DFT results

the gas-phase dissociation Hf(iPr)Cl3⁻ → Hf(iPr)Cl2⁻ + Cl was studied in ωB97M-V//ωB97X-D3(BJ) (remark: not checked against measurements), where its dissociation energy at 0 K equals 5.24 eV.
Within LAK on r2SCAN geometries, a Ga atom (neighbours O at 1.87, 1.88, 1.98 and 2.04 Å; nearest metal Ga at 2.80 Å; 1.64 Å from the defect) at an O vacancy (charge +1; the missing O was bonded to 1 Ga and 2 Zn; nearest metals Ga at 1.6 Å, Zn at 1.9 Å, Zn at 1.9 Å, Zn at 3.4 Å and Zn at 3.5 Å) in amorphous Ga-Zn oxide (Ga:Zn = 1:1) (remark: not checked against measurements; a learned potential made the glass; the isotropic part lacks core polarization; this form is never the stable one in HSE06) is found to have an A_iso(⁶⁹Ga) of 639 MHz, a smallest-magnitude principal value of the ⁶⁹Ga hyperfine tensor of 610 MHz, a gallium-69 principal hyperfine parameter A of intermediate magnitude of 612 MHz and a ⁶⁹Ga hyperfine principal value (largest in magnitude) of 694 MHz.